Calculated properties

At the DFT (r2SCAN) level, K2LiAlP2 [Ibam] shows a bulk elastic modulus of 31 GPa. At the DFT (r2SCAN) level, Ca₃AlGe₂ [Pnma, orthorhombic] shows an Al 3p orbital occupancy per atom of 2.5, a barycentre of the filled part of the Al 3p band referenced to the Fermi energy of -3.24 eV, a Ge 4s orbital occupancy per atom of 1.5, a barycentre of the filled part of the Ge 4s band referenced to the Fermi energy of -8.22 eV, a Ge 4p orbital occupancy per atom of 3.9 and a barycentre of the filled part of the Ge 4p band referenced to the Fermi energy of -1.93 eV. According to r²SCAN+rVV10, La₆AgSe₅ [C2/m, monoclinic] has an orbital-resolved DOS at E_F for Ag 4d (eV⁻¹ per Ag atom) of 0.034, an orbital-resolved DOS at E_F for La 5d (eV⁻¹ per La atom) of 0.82, an orbital-resolved DOS at E_F for La 4f (eV⁻¹ per La atom) of 0.14 and an orbital-resolved DOS at E_F for Se 4p (eV⁻¹ per Se atom) of 0.073. According to DFT (r2SCAN), Mg₂AgAu₄Sn [R3̄m, rhombohedral] has an electronic DOS at the Fermi energy of 0.26 per eV per atom. At the r²SCAN+SOC level, scheelite-type caesium pertechnetate [I4₁/a, tetragonal] shows a bandgap (r2SCAN, SOC included) of 4.02 eV. At the r²SCAN+rVV10 level, PdGa₂Br₄Cl₄ [C2/m, monoclinic] shows an energy offset between the first and second valence bands of 0.00 eV. At the DFT (r2SCAN) level, YPdGa6 [P4/mmm] shows a (ρλ)_max (worst transport axis) of 30.7 ×10⁻¹⁶ Ω m². According to DFT (r2SCAN), La₁₂MgFe₆ [Im3̄, cubic] has a La 5d orbital occupancy per atom of 2.4, a barycentre of the filled part of the La 5d band referenced to the Fermi energy of -1.33 eV, a La 4f orbital occupancy per atom of 0.1, a barycentre of the filled part of the La 4f band referenced to the Fermi energy of -1.04 eV, a Fe 3d orbital occupancy per atom of 6.8 and a barycentre of the filled part of the Fe 3d band referenced to the Fermi energy of -2.19 eV. According to r²SCAN+SOC, BiCrSnO₆ [P4₂nm, tetragonal] has a magnetocrystalline anisotropy energy per unit volume of -0.084 MJ/m³ and a magneto-crystalline anisotropy energy E_MCA of -0.056 meV per magnetic atom. At the r²SCAN+rVV10 level, C₇H₁₇Br₂MnNO₄ [P2₁, monoclinic] shows an elastic constant C44 of 10.5 GPa, an elastic constant C55 of 4.5 GPa, an elastic constant C66 of 6.0 GPa, an elastic constant C15 of 1.6 GPa, an elastic constant C25 of -1.1 GPa and an elastic constant C35 of 0.2 GPa. At the DFT (r2SCAN) level, K3NaMo2O8 [C2/c] shows an energy offset between the first and second valence bands of 0.00 eV. According to DFT (r2SCAN), LaAuSn2 [P21/m] has an optical absorption per unit volume of a small spherical particle in water between 400 and 700 nm of 12 μm²/μm³ and an optical absorption per unit volume of a small spherical particle in water between 700 and 1350 nm of 4.1 μm²/μm³. According to DFT (r2SCAN), Ti2FeNiBi2 [I-42d] has a bulk elastic modulus of 95 GPa. At the r²SCAN+rVV10 level, La2Mn2Se5 [Ima2] shows a shortest Mn–Se bond length of 2.49 Å and a shortest La–Se bond length of 2.91 Å. At the r²SCAN+rVV10 level, RbTlSnS₃ [Cmcm, orthorhombic] shows an electron DOS effective mass of 0.87 mₑ, a conduction-band effective DOS at 300 K of 2e+19 cm^-3, a spacing of the two lowest CBs of 0.00 eV, a hole eff. mass of 1.3 mₑ, a m*_DOS,h of 4.7 mₑ and an effective valence band density of states (300 K) of 2.6e+20 cm^-3. According to DFT (r2SCAN), Ca₃MgGa₂ [P4/mmm, tetragonal] has a hyperbolic spectral bandwidth Δ(ħω) of 0.00 eV and a ⟨ε_2^inter⟩ (800–2500 nm) of 33. According to DFT (r2SCAN), Al₂VS₄ [C2/m, monoclinic] has a ratio of bulk modulus to shear modulus of 1.75, a longitudinal wave velocity of 6.77 km/s, a shear sound velocity of 3.85 km/s, an average sound velocity of 4.28 km/s, a Debye temperature of 494 K and a lower limit of lattice thermal conductivity of 1.2 W/(m·K). At the r²SCAN+U+rVV10 level, FrVOCl4 [C2] shows a calculated band gap E_g of 1.56 eV. At the DFT (r2SCAN) level, LaGdCu₂O₂S₂ [P4mm, tetragonal] shows a shear elastic modulus of 40.8 GPa, a modulus of elasticity in tension of 107 GPa, a Poisson's coefficient ν of 0.31, a density ρ of 6.66 g/cm³, an inverse volume compressibility of 92.0 GPa and a universal anisotropy index A^U of 0.60. According to DFT (r2SCAN), Ca₂Cu₂Ge [C2/c, monoclinic] has a reflectivity at 450 nm of 52 %, a reflectivity at 550 nm of 57 %, a reflectivity at 633 nm of 58 % and a reflectivity at 650 nm of 58 %. According to DFT (r2SCAN), V₁₂IrPt₃ [Pmmm, orthorhombic] has a net magnetization of 0.00 μB/atom. At the DFT (r2SCAN) level, LaTiS₃ [Pnma, orthorhombic] shows a cell volume per atom of 20.4 Å³ per atom. At the DFT (r2SCAN) level, Ca₂NiCuGa [Imm2, orthorhombic] shows a bare conduction-electron plasma energy E_p of 4.41 eV, an unscreened plasma energy (minimum over polarisation directions) of 2.35 eV, a lowest-energy plasmon of 11.64 eV, a negative of the ratio of the real to the imaginary part of the permittivity at 633 nm of 0.33, a solar absorptance α_s (opaque) of 37 % and a daylight transmission at 10 nm thickness of 32 %. According to DFT (r2SCAN), BaMn₂P₂ [I4/mmm, tetragonal] has a shortest Mn–P bond length of 2.44 Å and a shortest Ba–P bond length of 3.43 Å. According to DFT (r2SCAN), Dy₅Mg₂₄ [I4̄3m, cubic] has a shear elastic modulus of 23.9 GPa, a modulus of elasticity in tension of 60.2 GPa, a Poisson's coefficient ν of 0.26, a density ρ of 3.28 g/cm³, an inverse volume compressibility of 41.9 GPa and a universal anisotropy index A^U of 0.24. According to r²SCAN shifted to the HSE06 gap, Tb2CrN4 [P21/m] has a long-wavelength index of refraction of 2.74, an optical permittivity ε_opt of 7.50, a n(589 nm) of 2.98, an optical birefringence (λ → ∞) of 0.140, a double refraction for 589 nm light of 0.190 and a photon energy at which the direct absorption coefficient reaches 1 μm⁻¹ of 2.73 eV. At the DFT (r2SCAN) level, LiGaCl3 [Pnma] shows a shortest Ga–Cl bond length of 2.24 Å and a shortest Li–Cl bond length of 2.53 Å. At the r²SCAN+rVV10 shifted to the HSE06 gap level, C₁₂H₁₉NO₂ [Cc, monoclinic] shows a long-wavelength index of refraction of 1.66, an optical permittivity ε_opt of 2.74, a n(589 nm) of 1.67, an optical birefringence (λ → ∞) of 0.074, a double refraction for 589 nm light of 0.080 and an Abbe number of 61. At the DFT (r2SCAN) level, Y₂Ni₄IrAs₃ [P4̄m2, tetragonal] shows a mean Bader basin volume V_Bader of Y of 14.6 Å³, a mean Bader basin volume V_Bader of Ni of 13.0 Å³, a mean Bader basin volume V_Bader of Ir of 20.3 Å³ and a mean Bader basin volume V_Bader of As of 18.5 Å³. At the r²SCAN+rVV10 level, C₁₃H₉NOS [P2₁, monoclinic] shows a mean Bader basin volume V_Bader of C of 9.7 Å³, a mean Bader basin volume V_Bader of H of 6.4 Å³, a mean Bader basin volume V_Bader of O of 18.4 Å³, a mean Bader basin volume V_Bader of N of 15.7 Å³ and a mean Bader basin volume V_Bader of S of 23.8 Å³. According to r²SCAN+rVV10, C₂H₃KN₁₀O₃ [P2₁/c, monoclinic] has an energy above the hull (EAH) of 454 meV/atom, a cohesion energy of 4.36 eV/atom and a density ρ of 1.98 g/cm³. At the DFT (r2SCAN) level, Sr₂CoRhIn₄ [Amm2, orthorhombic] shows an In 5p orbital occupancy per atom of 2.4 and a barycentre of the filled part of the In 5p band referenced to the Fermi energy of -2.43 eV.